{"formula": "trigonal MgCdHg2Se4", "sg": "P3m1", "case": "P3m1 atomic arrangement with 30% mixed pairs", "xc": "HSE", "ρ_calc [g/cm³]": 6.191, "average distance from each atom to its closest neighbor [Å]": 2.637, "unit-cell edge length a [Å]": 4.333, "cell parameter along the c axis [Å]": 28.16}
{"formula": "Sc4InN5", "sg": "I4/m", "xc": "r²SCAN", "ρ_calc [g/cm³]": 5.168, "average distance from each atom to its closest neighbor [Å]": 2.215, "unit-cell edge length a [Å]": 7.188, "cell parameter along the c axis [Å]": 4.536, "⟨d⟩ from the In site to its 6 NNs [Å]": 2.319}
{"formula": "orthorhombic BaCr2O5", "sg": "Pmmn", "xc": "GGA-PBEsol", "ρ_calc [g/cm³]": 4.846, "average distance from each atom to its closest neighbor [Å]": 1.851, "unit-cell edge length a [Å]": 3.927, "unit-cell parameter b [Å]": 10.27, "cell parameter along the c axis [Å]": 5.459, "⟨d⟩ from the Ba site to its 8 NNs [Å]": 2.785}
{"formula": "tetragonal TeO2Cl2", "sg": "P4/mmm", "xc": "r2SCAN+D3(BJ)", "ρ_calc [g/cm³]": 3.409, "average distance from each atom to its closest neighbor [Å]": 2.059, "unit-cell edge length a [Å]": 3.782, "cell parameter along the c axis [Å]": 7.848, "avg. 1NN shell distance (Cl site) [Å]": 2.310}
{"formula": "K3SbO4", "sg": "Imm2", "xc": "HSE", "ρ_calc [g/cm³]": 2.654, "average distance from each atom to its closest neighbor [Å]": 2.122, "unit-cell edge length a [Å]": 6.406, "unit-cell parameter b [Å]": 8.592, "cell parameter along the c axis [Å]": 6.891}
{"formula": "orthorhombic La2RhPdB2N2", "sg": "C222", "xc": "r²SCAN", "ρ_calc [g/cm³]": 7.829, "average distance from each atom to its closest neighbor [Å]": 1.905, "unit-cell edge length a [Å]": 5.475, "unit-cell parameter b [Å]": 16.42, "cell parameter along the c axis [Å]": 7.597}
{"formula": "tetragonal Mn2Ir4GaAl", "sg": "P4/mmm", "xc": "GGA-PBEsol", "ρ_calc [g/cm³]": 14.98, "average distance from each atom to its closest neighbor [Å]": 2.595, "unit-cell edge length a [Å]": 4.244, "cell parameter along the c axis [Å]": 6.004, "⟨d⟩ from the Mn site to its 8 NNs [Å]": 2.599}
{"formula": "cubic LiZrRhGe", "sg": "F-43m", "xc": "GGA-PBEsol", "ρ_calc [g/cm³]": 7.696, "average distance from each atom to its closest neighbor [Å]": 2.677, "unit-cell edge length a [Å]": 6.182, "⟨d⟩ from the Zr site to its 8 NNs [Å]": 2.677}
{"formula": "V5Mo2", "sg": "I4/mmm", "xc": "r²SCAN", "ρ_calc [g/cm³]": 7.612, "average distance from each atom to its closest neighbor [Å]": 2.613, "unit-cell edge length a [Å]": 3.043, "cell parameter along the c axis [Å]": 21.04, "avg. 1NN shell distance (V site) [Å]": 2.710}
{"formula": "CrZn", "sg": "P4/mmm", "xc": "GGA-PBEsol", "remark": "not the ground state; doubtful", "ρ_calc [g/cm³]": 8.040, "average distance from each atom to its closest neighbor [Å]": 2.446, "unit-cell edge length a [Å]": 2.446, "cell parameter along the c axis [Å]": 4.050, "⟨d⟩ from the Cr site to its 12 NNs [Å]": 2.591}
{"formula": "orthorhombic TaSi3C4", "sg": "Amm2", "xc": "r²SCAN", "ρ_calc [g/cm³]": 5.713, "average distance from each atom to its closest neighbor [Å]": 1.920, "unit-cell edge length a [Å]": 3.147, "unit-cell parameter b [Å]": 6.411, "cell parameter along the c axis [Å]": 9.026, "⟨d⟩ from the Ta site to its 4 NNs [Å]": 2.050}
{"formula": "cubic Mg2Ga6N", "sg": "Fm-3m", "xc": "GGA-PBEsol", "ρ_calc [g/cm³]": 5.079, "average distance from each atom to its closest neighbor [Å]": 2.371, "unit-cell edge length a [Å]": 8.568, "avg. 1NN shell distance (Ga site) [Å]": 2.183}
{"formula": "tetragonal Y2Hf3NbRh6", "sg": "I4mm", "xc": "r²SCAN", "ρ_calc [g/cm³]": 10.87, "average distance from each atom to its closest neighbor [Å]": 2.772, "unit-cell edge length a [Å]": 4.560, "cell parameter along the c axis [Å]": 20.91, "⟨d⟩ from the Nb site to its 8 NNs [Å]": 2.740}
{"formula": "cubic ZnRhTe", "sg": "F-43m", "case": "(110)-plane biaxial strain: +1.2%", "xc": "r²SCAN", "ρ_calc [g/cm³]": 8.477, "average distance from each atom to its closest neighbor [Å]": 2.652, "shortest Rh–X distance (X in the first shell) [Å]": 2.651, "first-shell Rh bond distance (max.) [Å]": 2.670, "strain component in the direction normal to (110) [%]": -1.698}
{"formula": "MgAu2CoC", "sg": "P4/mmm", "xc": "r²SCAN", "ρ_calc [g/cm³]": 11.24, "average distance from each atom to its closest neighbor [Å]": 2.208, "unit-cell edge length a [Å]": 4.374, "cell parameter along the c axis [Å]": 3.777, "⟨d⟩ from the Au site to its 2 NNs [Å]": 2.187}
{"formula": "tetragonal BaSr2Lu2O6", "sg": "I4/mmm", "xc": "HSE", "ρ_calc [g/cm³]": 6.659, "average distance from each atom to its closest neighbor [Å]": 2.209, "unit-cell edge length a [Å]": 4.271, "cell parameter along the c axis [Å]": 20.74, "⟨d⟩ from the Lu site to its 5 NNs [Å]": 2.145}
{"formula": "FeCu12In3", "sg": "P4/mmm", "xc": "r²SCAN", "ρ_calc [g/cm³]": 9.058, "average distance from each atom to its closest neighbor [Å]": 2.614, "unit-cell edge length a [Å]": 3.813, "cell parameter along the c axis [Å]": 14.66, "⟨d⟩ from the Cu site to its 12 NNs [Å]": 2.663}
{"formula": "trigonal PbP", "sg": "P-3m1", "xc": "rev-vdW-DF2", "ρ_calc [g/cm³]": 8.127, "average distance from each atom to its closest neighbor [Å]": 2.796, "unit-cell edge length a [Å]": 3.384, "cell parameter along the c axis [Å]": 9.817, "⟨d⟩ from the Pb site to its 4 NNs [Å]": 3.293}
{"formula": "orthorhombic C2H6Cl5TaS", "sg": "Cmc21", "xc": "r2SCAN+D3(BJ)", "ρ_calc [g/cm³]": 2.727, "average distance from each atom to its closest neighbor [Å]": 1.627, "unit-cell edge length a [Å]": 8.009, "unit-cell parameter b [Å]": 11.80, "cell parameter along the c axis [Å]": 10.83, "⟨d⟩ from the S site to its 2 NNs [Å]": 1.803}
{"formula": "Mn3Al3SiGe2", "sg": "Aem2", "xc": "HSE", "ρ_calc [g/cm³]": 6.279, "average distance from each atom to its closest neighbor [Å]": 2.450, "unit-cell edge length a [Å]": 12.93, "unit-cell parameter b [Å]": 4.307, "cell parameter along the c axis [Å]": 7.964}
{"formula": "cubic Sc3PbO", "sg": "Pm-3m", "xc": "r²SCAN", "ρ_calc [g/cm³]": 6.687, "average distance from each atom to its closest neighbor [Å]": 2.417, "unit-cell edge length a [Å]": 4.463, "⟨d⟩ from the Pb site to its 12 NNs [Å]": 3.156}
{"formula": "SrNb2O6", "sg": "Pbcn", "xc": "r²SCAN", "ρ_calc [g/cm³]": 5.060, "average distance from each atom to its closest neighbor [Å]": 1.927, "unit-cell edge length a [Å]": 15.45, "unit-cell parameter b [Å]": 5.924, "cell parameter along the c axis [Å]": 5.299, "⟨d⟩ from the Sr site to its 6 NNs [Å]": 2.525, "lab value": "SrNb2O6 (monoclinic, P21/c): density 5.11 g/cm³ (298 K)"}
{"formula": "In3PAs2", "sg": "P4/mmm", "xc": "r²SCAN", "ρ_calc [g/cm³]": 6.392, "average distance from each atom to its closest neighbor [Å]": 2.852, "unit-cell edge length a [Å]": 3.725, "cell parameter along the c axis [Å]": 9.836, "⟨d⟩ from the As site to its 13 NNs [Å]": 3.284}
{"formula": "tetragonal ScHfIn", "sg": "P4/nmm", "xc": "r²SCAN", "ρ_calc [g/cm³]": 7.942, "average distance from each atom to its closest neighbor [Å]": 3.023, "unit-cell edge length a [Å]": 4.249, "cell parameter along the c axis [Å]": 7.836, "⟨d⟩ from the In site to its 9 NNs [Å]": 3.042}